First-principles data

Crystal; System; Method; Remark; ¹⁷O C_Q [MHz]
low-density amorphous InGaZnO4 (5.53 g/cm³); "O atom (bonded to 2 In and 1 Zn; 3.58 Å from the defect) at interstitial H (charge -1; as a hydroxyl; nearest metals In at 2.6 Å, Ga at 2.6 Å, Ga at 3.1 Å, In at 3.3 Å and Ga at 3.4 Å)"; LAK on r2SCAN geometries; "such values missed their lab check; a learned potential made the glass; metals trap two of the electrons, and in HSE06 such forms are almost never as stable as charge +1"; 4.64